| crystal | case | theory | remark | average length of the stretching bonds [angstrom] |
|---|---|---|---|---|
| α-cristobalite SiO2(101) with 4.9 single silanols per nm² | band of the Si-O stretch of OH bonded to Si (mixed with the motion of the slab's own bonds; 3 modes per cell) at the reacting site after the step O-H* + HfBr4 → O-HfBr3* + HBr, 1.6 nm² cell | rev-vdW-DF2 | the product may have lower forms | 1.635 |